* Hf$_{2}$MoWO$_{10}$ (Cm): RPBE (remark: doubtful: the cell and its end members may not have kept one structure) HfWO$_{5}$–HfMoO$_{5}$ mixing energy (Pm endmembers as reference) 0.867 meV per atom